Calculations on V_O near the m-HfO₂(001)/a-SiO₂ interface (d = 2.5 Å from interface 1 into the monoclinic HfO₂ layer, site with 4 Hf nearest neighbours) with HSE06 (remark: one site in one model; this method missed its lab check) yield an optical charge-transition level (-1 → -2) above E_V of m-HfO₂ of 6.16 eV, an E(q = -2, geometry of q = -1) − E(q = -2, relaxed geometry) of 0.67 eV, an optical charge-transition level (-2 → -1) above E_V of m-HfO₂ of 4.72 eV, an E(q = -1, geometry of q = -2) − E(q = -1, relaxed geometry) of 0.78 eV and a ΔQ (-1/-2) of 2.5 amu^½ Å.